DFT results

reaction Ru(C6H6)(chd)* → Ru(chd)* + C6H6* on Ru(10-15) precovered with 5.9 O per nm², 1.69 nm² cell, chd: 1,3-cyclohexadiene
functional: harmonic transition-state theory on optB88-vdW//rev-vdW-DF2
remark: the same calculation in rev-vdW-DF2 missed its lab check on clean surfaces' barriers; the layer rearranges into a higher form than its reference, and a lower one may exist; an adsorbate's ring lies on the surface, and has nearly left its metal; the search may have missed a lower arrangement of the layer; may be too fast, as any rise to the separated fragments isn't counted
log10(kf/s⁻¹) at 200 °C: 10.6
log10(kf/s⁻¹) at 300 °C: 11.1
log10(kf/s⁻¹) at 400 °C: 11.4

elementary step CHNH* + * → HCN* + H* on Ni2Al3(10-11) with Al termination
functional: harmonic transition-state theory on r2SCAN+rVV10//rev-vdW-DF2
remark: the same calculation in rev-vdW-DF2 missed its lab check on barriers
log10(kf/s⁻¹) at 200 °C: -5.9
log10(kf/s⁻¹) at 300 °C: -2.5
log10(kf/s⁻¹) at 400 °C: -0.1
log10(k_rev/s⁻¹) at 300 °C, per site at unit coverages: -1.9

reaction HF* → F* + H* on Al/Cu-terminated θ-CuAl2(101)
functional: harmonic transition-state theory on RPBE//rev-vdW-DF2
log10(kf/s⁻¹) at 200 °C: 11.5
log10(kf/s⁻¹) at 300 °C: 11.5
log10(kf/s⁻¹) at 400 °C: 11.5
log10(k_rev/s⁻¹) at 300 °C, per site at unit coverages: -0.8
common logarithm of the reaction probability per molecule striking the surface from the gas at 300 °C: -2.2

formation of SiHCl2* and Cl* from SiHCl3* on the Co/Si-terminated CoSi(100) slab with PF3 preadsorbed at a surface density of 4.3 nm⁻², slab area 1.17 × 10⁻¹⁴ cm² per cell
functional: harmonic transition-state theory on RPBE//rev-vdW-DF2
remark: an adsorbed state may be short-lived; the saddle has no imaginary mode on a rigid slab; an earlier saddle may be higher; the reactant is unbound in this method, so this means little
log10(kf/s⁻¹) at 200 °C: -16.1
log10(kf/s⁻¹) at 300 °C: -11.4
log10(kf/s⁻¹) at 400 °C: -8.0

the reaction CH3OH* → CH3* + OH* on Ir(111) precovered with 7.8 CO per nm², 1.03 nm² cell
functional: harmonic transition-state theory on rev-vdW-DF2
remark: this method missed its lab check on clean surfaces' barriers; the layer rearranges into a higher form than its reference, and a lower one may exist; a lower path, on which other bonds change too, may exist
log10(kf/s⁻¹) at 200 °C: -9.5
log10(kf/s⁻¹) at 300 °C: -5.6
log10(kf/s⁻¹) at 400 °C: -2.8
log10(k_rev/s⁻¹) at 300 °C, per site at unit coverages: -3.3
log₁₀ of the reaction probability per gas-surface collision at 300 °C, without blocking by the layer: -19.4

reaction Si2Cl6* → 2 SiCl3* on Si-terminated CoSi2(111) precovered with 3.4 acac per nm², 1.49 nm² cell, acac: acetylacetonate
functional: harmonic transition-state theory on optB88-vdW//rev-vdW-DF2
remark: the same calculation in rev-vdW-DF2 missed its lab check on clean surfaces' barriers; the surface itself rearranges; the layer rearranges into a lower form than its reference; the layer has a lower arrangement that the search missed; counts from the reactant's rearranged layer; the top may be too high, as its layer is in a higher form than the reactant's; the barrier may be too low, as DFT didn't follow the whole path; may be too fast, as any rise to the separated fragments isn't counted
log10(kf/s⁻¹) at 200 °C: 4.3
log10(kf/s⁻¹) at 300 °C: 6.0
log10(kf/s⁻¹) at 400 °C: 7.2

reaction ZrCpCl2* → ZrCpCl* + Cl* on Al-terminated D023-ZrAl3(110)
functional: harmonic transition-state theory on r2SCAN+rVV10//rev-vdW-DF2
remark: the same calculation in rev-vdW-DF2 missed its lab check on barriers
log10(kf/s⁻¹) at 200 °C: 8.1
log10(kf/s⁻¹) at 300 °C: 8.9
log10(kf/s⁻¹) at 400 °C: 9.5
log10(k_rev/s⁻¹) at 300 °C, per site at unit coverages: 6.8

the reaction SiI3OCH(CH3)2* → CH3CH(CH3)O* + SiI3* on Si/Ti-terminated C54-TiSi2(131) (axes a < b < c)
functional: harmonic transition-state theory on r2SCAN+rVV10//rev-vdW-DF2
remark: the same calculation in rev-vdW-DF2 missed its lab check on barriers; an adsorbate has partly split; it probably has a faster way to split
log10(kf/s⁻¹) at 200 °C: 6.9
log10(kf/s⁻¹) at 300 °C: 8.0
log10(kf/s⁻¹) at 400 °C: 8.8

reaction Ni(CH2CHCH2)(Cp)* → Ni(Cp)* + CH2CHCH2* on Ni-terminated δ-Ni2Si(100) (axes b < a < c) precovered with 5.7 CH3 per nm², slab area 1.05 × 10⁻¹⁴ cm² per cell
functional: harmonic transition-state theory on RPBE//rev-vdW-DF2
remark: the layer rearranges into a higher form than its reference, and a lower one may exist; may be too fast, as any rise to the separated fragments isn't counted; the reactant is unbound in this method, so this means little
log10(kf/s⁻¹) at 200 °C: -9.5
log10(kf/s⁻¹) at 300 °C: -5.6
log10(kf/s⁻¹) at 400 °C: -2.9

breakdown of NH2NH already adsorbed on nickel (111) into NH2* and NH*
functional: harmonic transition-state theory on RPBE//rev-vdW-DF2
log10(kf/s⁻¹) at 200 °C: 7.3
log10(kf/s⁻¹) at 300 °C: 8.4
log10(kf/s⁻¹) at 400 °C: 9.2
log10(k_rev/s⁻¹) at 300 °C, per site at unit coverages: -3.4

Si2Cl6* → 2 SiCl3* at the Si-terminated NiSi2(111) surface covered beforehand by 5.2 CH2CHCH2 per square nanometre, slab area 1.15 × 10⁻¹⁴ cm² per cell
functional: harmonic transition-state theory on rev-vdW-DF2
remark: this method missed its lab check on clean surfaces' barriers; the surface itself rearranges; the layer has a lower arrangement that the search missed; the barrier may be too high, as the path starts above the reactants' lowest state; the layer rearranges into a higher form than its reference, and a lower one may exist; the search may have missed a lower arrangement of the layer; the barrier may be too low, as DFT didn't follow the whole path; may be too fast, as any rise to the separated fragments isn't counted
log10(kf/s⁻¹) at 200 °C: -56.3
log10(kf/s⁻¹) at 300 °C: -44.4
log10(kf/s⁻¹) at 400 °C: -36.0

reaction Ta(NH2)Cp(CO)2* → Ta(NH2)Cp(CO)* + CO* on N-terminated ε-TaN(10-11)
functional: harmonic transition-state theory on rev-vdW-DF2
remark: this method missed its lab check on barriers
log10(kf/s⁻¹) at 200 °C: 9.4
log10(kf/s⁻¹) at 300 °C: 10.1
log10(kf/s⁻¹) at 400 °C: 10.5
log10(k_rev/s⁻¹) at 300 °C, per site at unit coverages: 5.6

elementary step SiF2I2* + * → SiF2I* + I* on Mo5Si3(110) with Si termination
functional: harmonic transition-state theory on rev-vdW-DF2
remark: this method missed its lab check on barriers
log10(kf/s⁻¹) at 200 °C: 11.2
log10(kf/s⁻¹) at 300 °C: 11.4
log10(kf/s⁻¹) at 400 °C: 11.6
log10(k_rev/s⁻¹) at 300 °C, per site at unit coverages: -4.9
common logarithm of the reaction probability per molecule striking the surface from the gas at 300 °C: -0.9

Ni(tmeda)Cl2* + AlI3* -> Ni(tmeda)Cl* + AlClI3* on the Al-terminated (100) surface of NiAl, tmeda: tetramethylethylenediamine
functional: harmonic transition-state theory on optB88-vdW//rev-vdW-DF2
remark: the same calculation in rev-vdW-DF2 missed its lab check on barriers; the barrier may be far too high, as the path may not begin at the reactant's lowest pose; only an estimate, as no saddle converged; further bonds break past the saddle
log10 of the forward rate constant in s⁻¹ at 200 °C, per site at unit coverages: 9.1
log10 of the forward rate constant in s⁻¹ at 300 °C, per site at unit coverages: 9.9
log10 of the forward rate constant in s⁻¹ at 400 °C, per site at unit coverages: 10.4

reaction Al(N(CH3)2)Cl* → AlCl* + N(CH3)2* on Al/Cu-terminated η2-CuAl(001) (axes b < c < a)
functional: harmonic transition-state theory on optB88-vdW//rev-vdW-DF2
remark: the same calculation in rev-vdW-DF2 missed its lab check on barriers
log10(kf/s⁻¹) at 200 °C: 1.6
log10(kf/s⁻¹) at 300 °C: 3.8
log10(kf/s⁻¹) at 400 °C: 5.4
log10(k_rev/s⁻¹) at 300 °C, per site at unit coverages: 8.5

Al(CH3CH(CH2)CH3)2Cl* → Al(CH3CH(CH2)CH3)Cl* + CH3CH(CH2)CH3* on the Al/Ru-terminated RuAl(110) surface
functional: harmonic transition-state theory on RPBE//rev-vdW-DF2
log10(kf/s⁻¹) at 200 °C: 11.1
log10(kf/s⁻¹) at 300 °C: 11.5
log10(kf/s⁻¹) at 400 °C: 11.7
log10(k_rev/s⁻¹) at 300 °C, per site at unit coverages: 8.4
common logarithm of the reaction probability per molecule striking the surface from the gas at 300 °C: -3.6

the reaction Pt(CH3)(CO)2* → Pt(CH3)(CO)* + CO* on Pt(111)
functional: harmonic transition-state theory on RPBE//rev-vdW-DF2
remark: a ligand is bound by another atom than usual
log10(kf/s⁻¹) at 200 °C: 12.8
log10(kf/s⁻¹) at 300 °C: 12.9
log10(kf/s⁻¹) at 400 °C: 13.0

dissociation of adsorbed MoCl4 into adsorbed MoCl3 and Cl on the I-covered, Si-terminated Mo3Si(110) surface (5.9 I nm⁻²), slab area 1.35 × 10⁻¹⁴ cm² per cell
functional: harmonic transition-state theory on rev-vdW-DF2
remark: this method missed its lab check on clean surfaces' barriers; may be too fast, as any rise to the separated fragments isn't counted
log10(kf/s⁻¹) at 200 °C: 2.0
log10(kf/s⁻¹) at 300 °C: 3.6
log10(kf/s⁻¹) at 400 °C: 4.7
log₁₀ of the reaction probability per gas-surface collision at 300 °C, without blocking by the layer: -10.4

loss of one H atom from adsorbed HCOOH to the Mo(110) surface, leaving HCOO* and H*, at an oxygen precoverage of 6.2 atoms per nm², slab area 1.12 × 10⁻¹⁴ cm² per cell
functional: harmonic transition-state theory on rev-vdW-DF2
remark: this method missed its lab check on clean surfaces' barriers; the barrier may be too high, as the path starts above the reactants' lowest state
log10(kf/s⁻¹) at 200 °C: 9.2
log10(kf/s⁻¹) at 300 °C: 10.1
log10(kf/s⁻¹) at 400 °C: 10.8

dissociation of SiH2I2* into SiH2I* and I* on the Si-terminated NbSi2(10-12) surface precovered with 13.7 Si atoms/nm², slab area 1.53 × 10⁻¹⁴ cm² per cell
functional: harmonic transition-state theory on optB88-vdW//rev-vdW-DF2
remark: the same calculation in rev-vdW-DF2 missed its lab check on clean surfaces' barriers; the layer has a lower arrangement that the search missed
log10(kf/s⁻¹) at 200 °C: 9.9
log10(kf/s⁻¹) at 300 °C: 10.3
log10(kf/s⁻¹) at 400 °C: 10.6
common logarithm of the reaction probability per molecule striking the surface from the gas at 300 °C: -0.4

the reaction Hf(N(CH3)2)4(NH2)* → Hf(HN(CH3)2)(N(CH3)2)3(NH)* on Hf/N-terminated HfN(100)
functional: harmonic transition-state theory on r2SCAN+rVV10//rev-vdW-DF2
remark: the same calculation in rev-vdW-DF2 missed its lab check on barriers
log10(kf/s⁻¹) at 200 °C: 1.0
log10(kf/s⁻¹) at 300 °C: 3.0
log10(kf/s⁻¹) at 400 °C: 4.3
lg(k_rev/s⁻¹) at 300 °C: 4.3

the reaction Zr(N(CH3)2)3(Cp)* → Zr(CH3NCH2)(N(CH3)2)2(Cp)* + H* on Si-terminated ZrSi2(021) (axes c < a < b)
functional: harmonic transition-state theory on rev-vdW-DF2
remark: this method missed its lab check on barriers; no saddle was found on the path
log10(kf/s⁻¹) at 200 °C: 5.8
log10(kf/s⁻¹) at 300 °C: 7.2
log10(kf/s⁻¹) at 400 °C: 8.2
log10(k_rev/s⁻¹) at 300 °C, per site at unit coverages: -0.5
common logarithm of the reaction probability per molecule striking the surface from the gas at 300 °C: -2.2

reaction Si3H8* → SiH3SiH2SiH2* + H* on Si-terminated IrSi(011) (axes b < a < c) precovered with 4.4 PF3 per nm², slab area 1.57 × 10⁻¹⁴ cm² per cell
functional: harmonic transition-state theory on optB88-vdW//rev-vdW-DF2
remark: the same calculation in rev-vdW-DF2 missed its lab check on clean surfaces' barriers
log10(kf/s⁻¹) at 200 °C: -0.6
log10(kf/s⁻¹) at 300 °C: 1.4
log10(kf/s⁻¹) at 400 °C: 2.8
log10(k_rev/s⁻¹) at 300 °C, per site at unit coverages: 0.9
log₁₀ of the reaction probability per gas-surface collision at 300 °C, without blocking by the layer: -10.6

breakdown of CHCHCH already adsorbed on cobalt (0001) into C2H2* and CH*
functional: harmonic transition-state theory on RPBE//rev-vdW-DF2
remark: the saddle has no imaginary mode on a rigid slab; DFT didn't follow the whole path
log10(kf/s⁻¹) at 200 °C: 5.6
log10(kf/s⁻¹) at 300 °C: 6.9
log10(kf/s⁻¹) at 400 °C: 7.9
log10(k_rev/s⁻¹) at 300 °C, per site at unit coverages: 4.2

reaction Mo(CH3NCH2)(N(CH3)2)* → Mo(N(CH3)2)* + CH3NCH2* on Mo/Si-terminated tetragonal MoSi2(110)
functional: harmonic transition-state theory on optB88-vdW//rev-vdW-DF2
remark: the same calculation in rev-vdW-DF2 missed its lab check on barriers; the saddle has no imaginary mode on a rigid slab; a much lower path may exist
log10(kf/s⁻¹) at 200 °C: -1.9
log10(kf/s⁻¹) at 300 °C: 0.8
log10(kf/s⁻¹) at 400 °C: 2.7
log10(k_rev/s⁻¹) at 300 °C, per site at unit coverages: 5.0

loss of one H atom from adsorbed CH3CH2I to the Rh(111) surface, leaving CH3CHI* and H*, at a fluorine precoverage of 9.9 atoms per nm², slab area 1.01 × 10⁻¹⁴ cm² per cell
functional: harmonic transition-state theory on RPBE//rev-vdW-DF2
log10(kf/s⁻¹) at 200 °C: 0.5
log10(kf/s⁻¹) at 300 °C: 2.6
log10(kf/s⁻¹) at 400 °C: 4.0

the reaction Co(CO)3(NO)* → Co(CO)3* + NO* on Al/Co-terminated CoAl(110) precovered with 14.3 Al per nm², 0.91 nm² cell
functional: harmonic transition-state theory on optB88-vdW//rev-vdW-DF2
remark: the same calculation in rev-vdW-DF2 missed its lab check on clean surfaces' barriers; the surface itself rearranges; the layer rearranges into a lower form than its reference; an adsorbed state may be short-lived; only an estimate, as no saddle converged; may be too fast, as any rise to the separated fragments isn't counted
log10(kf/s⁻¹) at 200 °C: 10.0
log10(kf/s⁻¹) at 300 °C: 10.5
log10(kf/s⁻¹) at 400 °C: 10.9

reaction Ni(EtCp)2* → Ni(cyclo[C(CHCH3)CHCHCHCH])(EtCp)* + H* on Ni/Si-terminated NiSi(111) precovered with 2.6 H per nm², slab area 1.54 × 10⁻¹⁴ cm² per cell
functional: harmonic transition-state theory on RPBE//rev-vdW-DF2
remark: may be too fast, as any rise to the separated fragments isn't counted
log10(kf/s⁻¹) at 200 °C: 5.5
log10(kf/s⁻¹) at 300 °C: 7.0
log10(kf/s⁻¹) at 400 °C: 8.0

the reaction Mo(NH2)(CO)4* → Mo(NH2)(CO)3* + CO* on Mo/N-terminated β-Mo2N(001)
functional: harmonic transition-state theory on r2SCAN+rVV10//rev-vdW-DF2
remark: the same calculation in rev-vdW-DF2 missed its lab check on barriers; a ligand is bound by another atom than usual; the barrier may be far too high, as the path may not begin at the reactant's lowest pose
log10(kf/s⁻¹) at 200 °C: 8.0
log10(kf/s⁻¹) at 300 °C: 9.0
log10(kf/s⁻¹) at 400 °C: 9.7

dissociation of adsorbed Ta(CH3)3Cl2 into adsorbed Ta(CH3)3Cl and Cl on the Ta-covered, Si-terminated TaSi2(10-12) surface (17.7 Ta nm⁻²), slab area 1.53 × 10⁻¹⁴ cm² per cell
functional: harmonic transition-state theory on r2SCAN+rVV10//rev-vdW-DF2
remark: the same calculation in rev-vdW-DF2 missed its lab check on clean surfaces' barriers; the surface itself rearranges; it may split as it lands; the layer has a lower arrangement that the search missed; the barrier may be far too high, as the path may not begin at the reactant's lowest pose; may be too fast, as any rise to the separated fragments isn't counted
log10(kf/s⁻¹) at 200 °C: 9.9
log10(kf/s⁻¹) at 300 °C: 10.4
log10(kf/s⁻¹) at 400 °C: 10.7

reaction CH3* → CH2* + H* on Si-terminated tetragonal WSi2(112) precovered with 4.8 CH3 per nm², slab area 1.24 × 10⁻¹⁴ cm² per cell
functional: harmonic transition-state theory on rev-vdW-DF2
remark: this method missed its lab check on clean surfaces' barriers; the surface itself rearranges
log10(kf/s⁻¹) at 200 °C: 8.9
log10(kf/s⁻¹) at 300 °C: 9.5
log10(kf/s⁻¹) at 400 °C: 10.0
log10(k_rev/s⁻¹) at 300 °C, per site at unit coverages: 5.7

Al(Me-amd)(ads) → Al(ads) + Me-amd(ads) on Cu(111), Me-amd: N,N'-dimethylacetamidinate
functional: harmonic transition-state theory on r2SCAN+rVV10//rev-vdW-DF2
remark: the same calculation in rev-vdW-DF2 missed its lab check on barriers; DFT didn't follow the whole path
log10(kf/s⁻¹) at 200 °C: -4.4
log10(kf/s⁻¹) at 300 °C: -1.7
log10(kf/s⁻¹) at 400 °C: 0.2
log10(k_rev/s⁻¹) at 300 °C, per site at unit coverages: 11.4